When Ag on Mg's site in MgO (space group Fm-3m) (charge +2, spin 1/2, about D4h symmetry, nucleus: Mg with 6 O at 2.04 to 2.11 Å, 4.28 Å from the atom with the most spin, mean of 2 alike) is calculated with r2SCAN on HSE06 geometries (remark: the isotropic part lacks core polarization), the A_iso(²⁵Mg) is -1.31 MHz and the anisotropic ²⁵Mg hyperfine coupling constant b (A∥ = a + 2b) is -0.59 MHz.